{"formula": "alpha-Al2O3", "case": "point defect Cu_i, charge +3, spin 1, about S6 symmetry, nucleus: Cu with 6 O at 1.92 Å, part of the defect and with the most spin", "xc": "HSE06", "remark": "transition-metal guests' couplings missed their lab check; the orbital term is left out, and may be large", "dipolar ⁶³Cu hyperfine coupling A_dip (A∥ = A_iso + 2A_dip) [MHz]": -8.47}
{"formula": "α-quartz SiO2", "sg": "P3221", "case": "Al on Si's site next to interstitial Cu, charge -1, spin 1/2, about C2 symmetry, nucleus: Cu with 2 O at 2.07 Å and 1 Si at 2.30 Å, part of the defect and with the most spin", "xc": "PBEsol on HSE06 geometries", "remark": "transition-metal guests' couplings missed their lab check; this charge is never the stable one; the orbital term is left out, and may be large", "dipolar ⁶³Cu hyperfine coupling A_dip (A∥ = A_iso + 2A_dip) [MHz]": 35.6}
{"formula": "ZnO", "case": "Cu_Zn–F_O complex, charge +1, spin 1/2, about Cs symmetry, nucleus: Cu with 3 O at 1.87 to 1.90 Å, part of the defect and with the most spin", "xc": "HSE06", "remark": "transition-metal guests' couplings missed their lab check; the orbital term is left out, and may be large", "dipolar ⁶³Cu hyperfine coupling A_dip (A∥ = A_iso + 2A_dip) [MHz]": -281}
{"formula": "cubic In2O3", "case": "point defect Cu_In, charge 0, spin 1, on the In site with 6 O at a mean 2.18 Å, about S6 symmetry, nucleus: Cu with 6 O at 2.05 to 2.06 Å, part of the defect and with the most spin", "xc": "HSE06", "remark": "transition-metal guests' couplings missed their lab check; the orbital term is left out, and may be large", "dipolar ⁶³Cu hyperfine coupling A_dip (A∥ = A_iso + 2A_dip) [MHz]": -20.7}
{"formula": "β-Ga2O3", "sg": "C2/m", "case": "point defect Cu_Ga, charge 0, spin 1, on the Ga site with 6 O at a mean 2.00 Å, about Cs symmetry, nucleus: Cu with 6 O at 1.94 to 2.05 Å, part of the defect and with the most spin", "xc": "HSE06", "remark": "transition-metal guests' couplings missed their lab check; the orbital term is left out, and may be large", "dipolar ⁶³Cu hyperfine coupling A_dip (A∥ = A_iso + 2A_dip) [MHz]": -14.7}
{"formula": "monoclinic HfO2", "sg": "P21/c", "case": "interstitial Cu, charge +2, spin 1/2, about Ci symmetry, nucleus: Cu with 4 O at 1.90 to 1.91 Å and 2 Hf at 2.55 Å, part of the defect and with the most spin", "xc": "PBEsol on HSE06 geometries", "remark": "transition-metal guests' couplings missed their lab check; the orbital term is left out, and may be large", "dipolar ⁶³Cu hyperfine coupling A_dip (A∥ = A_iso + 2A_dip) [MHz]": -204}
{"formula": "wurtzite GaN", "sg": "P63mc", "case": "Cu on Ga's site, charge -1, spin 1/2, about Cs symmetry, nucleus: Cu with 4 N at 1.96 to 2.05 Å, part of the defect and with the most spin", "xc": "DD-PBE0 on HSE06 geometries", "remark": "transition-metal guests' couplings missed their lab check; the orbital term is left out, and may be large", "dipolar ⁶³Cu hyperfine coupling A_dip (A∥ = A_iso + 2A_dip) [MHz]": 260}
{"formula": "ordered Hf0.5Zr0.5O2", "sg": "Pc", "case": "point defect Cu_Hf, polar orthorhombic phase, Hf and Zr in alternate (001) planes, charge 0, spin 3/2, about C1 symmetry, nucleus: Cu with 6 O at 1.96 to 2.17 Å, part of the defect and with the most spin", "xc": "r2SCAN on HSE06 geometries", "remark": "transition-metal guests' couplings missed their lab check; a lower, rearranged state exists; the orbital term is left out, and may be large", "dipolar ⁶³Cu hyperfine coupling A_dip (A∥ = A_iso + 2A_dip) [MHz]": 12.2}
{"formula": "antiferrodistortive SrTiO3", "case": "point defect Cu_Ti, charge -1, spin 1, about C1 symmetry, nucleus: Cu with 6 O at 1.97 to 2.00 Å, part of the defect and with the most spin", "xc": "PBEsol on HSE06 geometries", "remark": "transition-metal guests' couplings missed their lab check; some of the distortion may be the host's own; the orbital term is left out, and may be large", "dipolar ⁶³Cu hyperfine coupling A_dip (A∥ = A_iso + 2A_dip) [MHz]": -1.26}
{"formula": "Si", "case": "point defect Cu_Si, charge +1, spin 1, about C3v symmetry, nucleus: Cu with 4 Si at 2.35 to 2.42 Å, part of the defect and with the most spin", "xc": "r2SCAN on HSE06 geometries", "remark": "transition-metal guests' couplings missed their lab check; the ground state is unsure; the orbital term is left out, and may be large", "dipolar ⁶³Cu hyperfine coupling A_dip (A∥ = A_iso + 2A_dip) [MHz]": -28.7}
{"formula": "Si2N2O", "sg": "Cmc21", "case": "Cu on Si's site, charge +1, spin 2, about C1 symmetry, nucleus: Cu with 1 O at 1.78 Å and 3 N at 1.85 to 1.97 Å, part of the defect and with the most spin", "xc": "r2SCAN on HSE06 geometries", "remark": "transition-metal guests' couplings missed their lab check; the orbital term is left out, and may be large", "dipolar ⁶³Cu hyperfine coupling A_dip (A∥ = A_iso + 2A_dip) [MHz]": -26.8}
{"formula": "diamond (C)", "case": "point defect Cu_C, charge 0, spin 3/2, about Td symmetry, nucleus: Cu with 4 C at 1.79 Å, part of the defect and with the most spin", "xc": "DD-PBE0 on HSE06 geometries", "remark": "transition-metal guests' couplings missed their lab check; the orbital term is left out, and may be large", "dipolar ⁶³Cu hyperfine coupling A_dip (A∥ = A_iso + 2A_dip) [MHz]": 0.00}
{"formula": "rutile (TiO2)", "case": "point defect Cu_Ti, charge -1, spin 1, about D2h symmetry, nucleus: Cu with 6 O at 1.99 Å, part of the defect and with the most spin", "xc": "PBEsol on HSE06 geometries", "remark": "transition-metal guests' couplings missed their lab check; the orbital term is left out, and may be large", "dipolar ⁶³Cu hyperfine coupling A_dip (A∥ = A_iso + 2A_dip) [MHz]": -12.1}
{"formula": "4H-SiC", "sg": "P63mc", "case": "Cu on Si's site, 4H polytype, charge -2, spin 1/2, on the hexagonal site of Si, about Cs symmetry, nucleus: Cu with 4 C at 2.01 to 2.05 Å, part of the defect and with the most spin", "xc": "HSE06", "remark": "transition-metal guests' couplings missed their lab check; the orbital term is left out, and may be large", "dipolar ⁶³Cu hyperfine coupling A_dip (A∥ = A_iso + 2A_dip) [MHz]": -170}